OH-terminated amorphous HfO2 (6.7 OH nm⁻²), reaction [C2H3O2]* + HfCp2Me2 → Me* + [C2H3O2]Hf(C5H5)2Me* (HfCp2Me2 = bis(cyclopentadienyl)dimethylhafnium) at a full inhibitor layer of acetic acid (bound by AcOH + OH* → C2H3O2* + H2O; 6.7 per nm²), 1.19 nm² supercell, gas pressure 10 Pa by transition-state theory on rev-vdW-DF2//r2SCAN+rVV10 (remark: not checked against measurements; from a constrained structure, not a true saddle; one patch of a glass that a learned potential made; with estimated vibrations) → activation energy for reaction out of the adsorbed state from the Arrhenius equation at 250 °C 1.85 eV, common logarithm of the forward reaction rate coefficient (per second, from the adsorbed state) at 250 °C -6.5, decadic logarithm of the reverse reaction rate constant, k in s⁻¹, at 250 °C 11.6, log10 of the forward turnover frequency in s⁻¹ at 250 °C, neglecting the reverse reaction -14.5
gaseous WF5(OtBu)⁺, doublet, cation of: (tert-butoxo)pentafluorotungsten by ωB97X-D3(BJ) (remark: the ion is at best metastable) → shortest W–F bond length (central atom to ligand) 1.802 Å, longest center-to-ligand W–F distance 1.843 Å, W–O distance 1.966 Å, minimum bond angle θ(F–W–F) 89 °, largest fluorine–tungsten–fluorine bond angle 175 °, min ∠F-W-O 86 °
BuNH2 adsorbed on hydroxylated monoclinic ZrO2(-111), with 4.5 bridging OH per nm², intact molecule, surface coverage 0.75 nm^-2 by ωB97M-V//r2SCAN+rVV10 (remark: not checked against measurements; a bond of the surface opens) → adsorption energy (negative if bound) -1.60 eV
rock-salt MgO supercell with 1 of its 16 Mg atoms replaced by Be, (001)-oriented film under -1% biaxial strain, monoclinic Cm phase, pseudocubic axes with a ≤ b by r2SCAN+rVV10 (remark: this method missed its lab check; r2SCAN+rVV10 missed a lab check of how strain shifts anatase's soft mode) → soft phonon frequency for polarization along a 468 1/cm, soft-mode frequency (E ∥ b) 468 1/cm, soft phonon frequency for polarization along c 365 1/cm, soft-mode fraction of the ionic dielectric constant along a 0.12, soft-mode fraction of the ionic dielectric constant along b 0.12, soft-mode dielectric strength normalised to the sum over all polar phonons (E ∥ c) 0.25
bare Cu(111) surface, reaction RuO4 → RuO3* + O* at a full inhibitor layer of acetylacetone (enol) (bound by Hacac → C5H7O2* + ½ H2; 2.7 per nm²), 1.48 nm² supercell, gas pressure 10 Pa by transition-state theory on rev-vdW-DF2//r2SCAN+rVV10 (remark: not checked against measurements; the inhibitors move aside, over an unknown barrier; with estimated vibrations) → activation energy for reaction out of the adsorbed state from the Arrhenius equation at 250 °C 0.73 eV, common logarithm of the forward reaction rate coefficient (per second, from the adsorbed state) at 250 °C 6.1, decadic logarithm of the reverse reaction rate constant, k in s⁻¹, at 250 °C 11.4, log10 of the forward turnover frequency in s⁻¹ at 250 °C, neglecting the reverse reaction 4.2
Ce-substituted Pca2₁ HfO2, 12.5% of cation sites, cell relaxed to zero stress, single Hf28Ce4O64 SQS, all units switched together via the tetragonal structure by r2SCAN+rVV10 (remark: this method missed its lab check; real films switch at far lower fields) → homogeneous-switching coercive field from the path's steepest slope, forward 14.8 MV/cm, intrinsic coercive field from the maximum slope of the switching path, backward 14.3 MV/cm
the aqueous cleavage of the Hf-O bond of Hf(OH)3-OY(OH)2(H2O) (a cluster model of doped or mixed HfO2) by HF with H3O⁺, 3 further explicit waters, etchant at 1 mol/L, its parts already together, a path on which the metal first binds the new group by ωB97M-V/SMD//B3LYP-D4 (remark: this method missed its lab check; includes the metal's uptake of water; the metal may hold too few waters; forms with a further bridge, which can be much lower, were left out) → electronic energy of the reactant complex relative to the isolated reactants -280.3 kJ mol⁻¹, E_el(TS1, Hf-F formation) − E_el(separated reactants) -247.9 kJ mol⁻¹, first-intermediate electronic energy (after the metal binds a new group other than water, before bond cleavage) referenced to the reactants at infinite separation -321.7 kJ mol⁻¹, TS2 electronic energy (2 × H transfer, vs. free reactants) -262.9 kJ mol⁻¹, electronic energy of the second intermediate (bond intact, new non-water ligand on the metal) relative to separated reactants -280.6 kJ mol⁻¹, electronic energy of the third transition state (Hf–O bond breaking) with respect to the separated reactants -265.4 kJ mol⁻¹
Au in Fm-3m, Y_Au at the ISF on the (111) plane, vs. its position in the bulk host by PBEsol on rescaled r2SCAN geometries (VASP) (remark: not checked against measurements) → relative energy of the site with local hexagonal stacking at a distance of 1.2 Å from the middle of the fault -0.031 eV, E_site at d = 3.6 Å from the fault center (cubic layer) -0.023 eV
elementary step CHCH(CH)O* + O* → CHCH(C)O* + OH* on Ir(211) by harmonic transition-state theory on optB88-vdW//rev-vdW-DF2 (remark: the same calculation in rev-vdW-DF2 missed its lab check on barriers) → log10 of the forward reaction rate per site in s⁻¹ at unit coverages and 200 °C -4.2, log10 of the forward reaction rate per site in s⁻¹ at unit coverages and 300 °C -1.2, log10 of the forward reaction rate per site in s⁻¹ at unit coverages and 400 °C 0.9, base-10 logarithm of the per-site reverse rate constant in s⁻¹ at 300 °C and unit coverages 1.1
zinc-blende SiGe, H_i-P_Si pair, an ordered alloy, charge 0, C3v symmetry, local vibrational mode: the highest of 2, mainly a stretch of P-H by r²SCAN (remark: may depend on the cell's size and k-points; rough, as the stretch pulls hard on its neighbours) → harmonic frequency shift on replacing the defect's hydrogen with deuterium -505.6 1/cm, H/D wavenumber ratio in the harmonic approximation on deuteration of the defect 1.398
Mo(C6H6)2 adsorbed on Mo(321) by detailed balance with unit sticking on optB88-vdW//rev-vdW-DF2 (remark: the same calculation in rev-vdW-DF2 missed its lab check on binding energies) → log₁₀ of the desorption rate coefficient in s⁻¹ at 200 °C -32.8, log₁₀ of the desorption rate coefficient in s⁻¹ at 300 °C -24.1, log₁₀ of the desorption rate coefficient in s⁻¹ at 400 °C -18.1
InGaZnO4 in the amorphous state, Ga atom (with a share of the trapped electrons; neighbours O at 1.92, 1.96 and 1.97 Å; nearest metal Zn at 2.46 Å; 2.87 Å from the defect) at an O vacancy holding one H (charge -1; as H on metal; the missing O was bonded to 1 In, 2 Ga and 1 Zn; nearest metals Zn at 1.8 Å, Ga at 2.2 Å, Ga at 2.4 Å, In at 2.5 Å and Ga at 2.9 Å) by LAK ΔSCF on r2SCAN geometries (remark: not checked against measurements; a learned potential made the glass; it may ionize in a larger cell; metals trap two of the electrons, and in HSE06 such forms are almost never as stable as charge +1; includes a lasting rearrangement of the glass; without the cell's charged background, about 0.2 eV higher per unit of positive charge) → Ga 2p BE shift vs. mean Ga BE of the defect-free film -0.30 eV
C96H54 model of a-C:H at 36 at% H, one HF molecule, at one cell's bottleneck, in a ring of 21 C atoms, centred 1.37 Å from the nearest atom of the undisturbed glass, closest contact H to H 1.56 Å, at the transition state by r2SCAN+rVV10 (remark: the glass is a bond-switching model) → net molecular charge (Bader) -0.07 e, molecular bond distance d_mol 0.956 Å, max. glass-atom displacement 0.85 Å, strain energy stored in the glass 0.43 eV
Sb substituting for one Pt atom at a depth of 1.0 Å in Si-terminated PtSi(011), c > a > b cell setting, Sb does not stay on the site when relaxed by BEEF-vdW on rescaled rev-vdW-DF2 geometries (remark: the same calculation in rev-vdW-DF2 missed its lab check on pure metals) → substitutional impurity formation energy (μ_Sb set by gaseous SbH3 minus 3/2 H2, μ_Pt by bulk solid Pt) -0.07 eV
monoclinic As2Se3 in P21/c, Ru_i by DD-RSH-CAM (remark: a lower state may be missing; this method missed its lab check on levels) → 300 K emission peak width (FWHM) for capture of a CBM electron by the +2 charge state 0.26 eV
second transition state in the aqueous cleavage of the Si-C bond of Si(OH)3-CH2OH (a cluster model of a low-k film, as made or after a plasma) by F⁻, 3 further explicit waters, etchant at 1 mol/L, associative path; at this point: Si-C breaks and H transfer by ωB97M-V/SMD//B3LYP-D4 → Si(central)–C(leaving) Wiberg index 0.17, partial charge on the central Si from IAO population analysis 1.94 e, charge of the departing C atom in the intrinsic atomic orbital basis -0.58 e
N vacancy near the SiO2/polar-GaN interfaces, 5.9 Å into the GaN from interface 2, the N face, (000-1), of GaN against SiO2, total charge +2, reaction: H in the N vacancy → the vacancy + H on a nearby anion by r²SCAN (remark: one path at one site in one model; not checked against measurements) → E_a,fwd 2.20 eV, reverse activation energy 1.29 eV, energy difference between final and initial states, E_f − E_i 0.91 eV
gaseous Ge(OH)(OiPr), name: hydroxo(isopropoxo)germanium by B2GP-PLYP-D3(BJ)//ωB97X-D3(BJ) (remark: not checked against measurements) → vertical ionization energy 9.79 eV, adiabatic ionisation energy 9.08 eV, adiabatic electron affinity 0.13 eV, anion VDE 0.30 eV
cubic InAs in F-43m, Mg_In by HSE → minimum Mg–As interatomic distance in charge state -1 2.58 Å, displacement of Mg from the lattice site in charge state -1 0.05 Å
Cl-atom loss on electron ionization of gaseous WCl2(NH2) (products: WCl(NH2)⁺ + Cl + 2 e⁻) by ωB97M-V//ωB97X-D3(BJ) (remark: not checked against measurements) → reaction threshold energy from thermochemistry at 0 K 11.93 eV
the gas-phase oxygen transfer Ir(acac) + N2O → IrO(acac) + N2, acac: acetylacetonate by r2SCAN-D4//ωB97X-D3(BJ) (remark: the same calculation in ωB97M-V missed its lab check on activation energies; strong spin-orbit coupling is left out) → enthalpy barrier at 298 K with respect to the free reactants on the singlet potential energy surface -92.3 kJ mol⁻¹
gas-phase reaction PH2(OSiMe3) → PH2 + OSiMe3 by a collision-limit estimate on r2SCAN-D4//PBE0-D3(BJ) (remark: not checked against measurements) → upper bound on log10(k∞/s⁻¹) at 200 °C -20.8, upper bound on log10(k∞/s⁻¹) at 300 °C -13.9, upper bound on log10(k∞/s⁻¹) at 400 °C -9.1
SiO2 (amorphous, densified), one HF molecule by transition-state theory on r2SCAN+rVV10 (remark: not checked against measurements; the glass is a bond-switching model; may hold only below about 10^4 Pa; uncertain by an order of magnitude or more; a real film may be far more permeable; in some cells a lower path may be missing) → log₁₀[P/(mol m⁻¹ s⁻¹ Pa⁻¹)] for the dilute gas at 25 °C, 5-cell median -25.6
CuI(110), reaction Cu* + I* + 2 CO(g) → Cu vacancy + CuI(CO)2(g) at a top Cu atom (originally bonded to 3 I), 1.52 nm² cell by rev-vdW-DF2//r2SCAN+rVV10 (remark: not checked against measurements; includes a rearrangement of the surface; the vacancy's form may be peculiar to r2SCAN+rVV10) → overall reaction energy per removed atom 0.73 eV